- rhombohedral TiMg2SiO6 (R3, no. 146): PBE Hill-averaged shear modulus GH 95.07 GPa, Young's modulus (Voigt–Reuss–Hill average) 241.2 GPa, elastic tensor component C11 353.5 GPa, elastic tensor component C12 142.6 GPa, elastic tensor component C13 77.97 GPa
- monoclinic In2GeHfO7 (Cm, no. 8), biaxially strained by +3% in the (001) plane, cell otherwise fixed: MACE-MPA-0 (machine-learned potential) total energy per atom referenced to zero strain 22.73 meV/atom, average in-plane stress (σxx + σyy)/2 (tensile > 0) 7.870 GPa